scalar-relativistic r2SCAN run on Ir + Tl system (two neutral atoms in free space), lowest electronic state found, head-on collision, vs. center-of-mass energy (remark: not checked against measurements; lacks spin-orbit coupling, which matters here) finished: r_min(E = 1 eV) = 2.030 Å, r_min(E = 3 eV) = 1.945 Å, r_min(E = 10 eV) = 1.782 Å, r_min(E = 30 eV) = 1.561 Å, r_min(E = 100 eV) = 1.292 Å